Computed values

GeSiC2 (space group P3m1), +1% biaxial strain in the (0001) plane; LDA; strain energy Es 3.730 meV per atom; average of the two in-plane principal stresses (tension taken as positive) 5.307 GPa
HfSiC2 (space group P63mc), +3% uniaxial strain along [11-20], other dimensions held; CHGNet 0.3.0 (machine-learned potential); strain energy Es 8.766 meV per atom; uniaxial normal stress (compression negative) 7.012 GPa
InScN2 (space group Pna21), -2.4% uniaxial strain along [100]; PBEsol; strain energy Es 3.108 meV per atom; uniaxial normal stress (compression negative) -2.729 GPa
GeSi5N8 (space group Pm), -2.25% biaxial strain in the (100) plane; MACE-MPA-0 (machine-learned potential); strain energy Es 15.95 meV per atom; average of the two in-plane principal stresses (tension taken as positive) -10.73 GPa
greenockite (cadmium sulfide), uniaxial [11-20] strain of +1%; PBE+D3(BJ); strain energy Es 0.342 meV per atom; uniaxial normal stress (compression negative) 0.435 GPa
ordered Ta0.5Nb0.5P2 (space group Cm), uniaxial [100] strain of +1.2%; AM05; strain energy Es 2.350 meV per atom; uniaxial normal stress (compression negative) 4.124 GPa
ordered Ga0.4In0.2Al0.4N (space group R3m), biaxial ε∥ = -2%, (0001) plane; PBE; strain energy Es 14.07 meV per atom; average of the two in-plane principal stresses (tension taken as positive) -11.74 GPa
InSbTe3, two-dimensional crystal, uniaxial Δa/a0 = +2%, with a the shortest lattice vector; PET-MAD-S 1.6 (machine-learned potential); strain energy Es -0.519 meV per atom; uniaxial stress (tension positive) 0.099 N/m
Bi2Te3, sheet, +1% biaxial strain in its plane; PET-OMat-S+D3(BJ) (machine-learned potential); strain energy Es 1.225 meV per atom; mean in-plane 2D stress (positive = tensile) 0.591 N/m
magnesium oxide (space group R-3m), biaxial ε∥ = +1%, (0001) plane; rigid-ion Morse (force field); strain energy Es 2.112 meV per atom; average of the two in-plane principal stresses (tension taken as positive) 3.467 GPa
tungsten disulfide (space group P63/mmc), uniaxial [11-20] strain of -2.4%; MACE-MPA-0+D3(BJ) (machine-learned potential); strain energy Es 8.614 meV per atom; uniaxial normal stress (compression negative) -6.544 GPa
ordered Ge0.5Si2.5C (space group R3m), biaxial ε∥ = -1%, (0001) plane; PBEsol (remark: doubtful); strain energy Es 2.372 meV per atom
Hg2ZnS2Se (space group P3m1), uniaxial [1-100] strain of -1%; PET-OMat-S (machine-learned potential); strain energy Es 0.391 meV per atom; uniaxial normal stress (compression negative) -0.481 GPa
Al3PAsSb (space group P3m1), biaxial ε∥ = -3%, (0001) plane; LDA; strain energy Es 21.11 meV per atom; average of the two in-plane principal stresses (tension taken as positive) -4.778 GPa
In5AlPSb5 (space group Cm), uniaxial [100] strain of +1%; LDA; strain energy Es 0.455 meV per atom; uniaxial normal stress (compression negative) 0.482 GPa
ScLuO3 (space group P3m1), +2.4% biaxial strain in the (0001) plane; SevenNet-l3i5+D3(BJ) (machine-learned potential); strain energy Es 11.92 meV per atom; average of the two in-plane principal stresses (tension taken as positive) 6.592 GPa
BaSr2Sn3O9 (space group P4/mmm), +0.8% biaxial strain in the (001) plane; rigid-ion Morse (force field); strain energy Es 1.656 meV per atom; average of the two in-plane principal stresses (tension taken as positive) 2.390 GPa
SrPb3 (space group Pm-3m), biaxial ε∥ = -3%, (001) plane; SevenNet-0 (machine-learned potential); strain energy Es 6.858 meV per atom; average of the two in-plane principal stresses (tension taken as positive) -1.190 GPa
perovskite MgGeO3 (space group Pnma), -0.5% biaxial strain in the (001) plane; rigid-ion Morse (force field); strain energy Es 0.665 meV per atom; average of the two in-plane principal stresses (tension taken as positive) -2.291 GPa
Zr3Ga2 (space group P4/mbm), shear strain of +4.5% between the [100] and [001] directions; PET-OMat-S (machine-learned potential); strain energy Es 10.97 meV per atom; shear component of the stress tensor 3.847 GPa
ordered MoS1.25Se0.25Te0.5 (space group Cm), +1.5% biaxial (100) strain at constant perpendicular cell length; rev-vdW-DF2; strain energy Es 5.880 meV per atom; average of the two in-plane principal stresses (tension taken as positive) 3.139 GPa
CoNi3Al4 (space group P4/mmm), +1.5% biaxial strain in the (001) plane; EAM (force field); strain energy Es 0.636 meV per atom; average of the two in-plane principal stresses (tension taken as positive) 0.558 GPa
ordered Cd0.8Hg0.2S (space group I-4m2), shear strain of +4.5% between the [100] and [001] directions; PET-OMat-S (machine-learned potential); strain energy Es 4.286 meV per atom; shear component of the stress tensor 1.152 GPa
bismuth sulfide (space group R-3m), +1.5% biaxial (0001) strain at constant perpendicular cell length; optB88-vdW; strain energy Es 4.304 meV per atom; average of the two in-plane principal stresses (tension taken as positive) 1.652 GPa
Sr2PtO2S2 (space group Imm2), uniaxial [001] strain of -1%; PBE; strain energy Es 1.031 meV per atom; uniaxial normal stress (compression negative) -1.586 GPa
CoPtAl2 (space group P4/mmm), biaxial ε∥ = +2%, (001) plane; CHGNet 0.3.0 (machine-learned potential); strain energy Es 4.458 meV per atom; average of the two in-plane principal stresses (tension taken as positive) 2.685 GPa
ordered Na0.5Li0.5Cl (space group P4/mmm), -4.5% biaxial (001) strain at constant perpendicular cell length; PET-MAD-S 1.6 (machine-learned potential); strain energy Es 23.27 meV per atom; average of the two in-plane principal stresses (tension taken as positive) -4.827 GPa
1T-palladium ditelluride, biaxial ε∥ = -2%, (0001) plane; PBE (remark: doubtful); strain energy Es 7.427 meV per atom
Si6Ge5Sn (space group Cm), shear strain of +3% between the [010] and [100] directions; GFN1-xTB (tight binding); strain energy Es 1.850 meV per atom; shear component of the stress tensor 0.831 GPa
ordered In0.5GaAl0.5O3 (space group Cm), biaxial ε∥ = +1%, (001) plane; MACE-MPA-0 (machine-learned potential); strain energy Es 2.052 meV per atom; average of the two in-plane principal stresses (tension taken as positive) 2.821 GPa
Sr2CaO3 (space group P-3m1), +2.4% biaxial strain in the (0001) plane; SevenNet-0 (machine-learned potential); strain energy Es 10.18 meV per atom; average of the two in-plane principal stresses (tension taken as positive) 4.039 GPa
ordered InSb0.1P0.3As0.6 (space group P1), shear strain of +4.5% between the [001] and [100] directions; PBEsol; strain energy Es 5.605 meV per atom; shear component of the stress tensor 1.502 GPa